DFT results

Within r2SCAN meta-GGA, GeN2H2 [I-42d] is found to have a volume of 10.6 Å3/atom.

triclinic CoKCs2F6 [P-1, No. 2] was studied in r2SCAN+U, where its volume equals 18.7 Å3/atom.